Calculated properties

r2SCAN run on ordered IrGe₀.₅Si₀.₅ (P2₁/c) finished: theoretical VBM–CBM gap = 0.0 eV
HSE06 run on MoRu₃ (Pmm2) finished: theoretical VBM–CBM gap = 0.0 eV
r²SCAN+rVV10 run on RaRuCl6 (C2/c) finished: theoretical VBM–CBM gap = 0.6 eV
HSE06 run on Rb2ThI5Br (I4mm) finished: theoretical VBM–CBM gap = 3.8 eV
r2SCAN run on Hf₂ZnGe₂ (C2/m) finished: theoretical VBM–CBM gap = 0.0 eV
HSE06 run on gallium metaphosphate (P2₁/c) finished: theoretical VBM–CBM gap = 7.4 eV
HSE06 run on FePtCu₂ (I4̄m2) finished: theoretical VBM–CBM gap = 0.0 eV
HSE06 run on Cs₂GeVF₆ (Fm3̄m) finished: theoretical VBM–CBM gap = 3.4 eV
HSE06 run on WFe₃ (P4/mmm) finished: theoretical VBM–CBM gap = 0.0 eV
HSE06 run on GaPaF6 (Fm-3m) finished: theoretical VBM–CBM gap = 3.8 eV
HSE06 run on Rh2Si (Fm-3m) finished: theoretical VBM–CBM gap = 0.0 eV
r2SCAN run on TiRhAl₅ (P4/mmm) finished: theoretical VBM–CBM gap = 0.0 eV
HSE06 run on Na₃HF₂ (Immm) finished: theoretical VBM–CBM gap = 5.9 eV
HSE06 run on YMo2F11 (Ibam) finished: theoretical VBM–CBM gap = 2.9 eV
HSE06 run on copper selenite (P2₁/m) finished: theoretical VBM–CBM gap = 3.3 eV [measured: CuSeO3 (phase not stated): band gap = 3.9 eV]
HSE06 run on Sr₂CrZrO₆ (I4/m) finished: theoretical VBM–CBM gap = 1.9 eV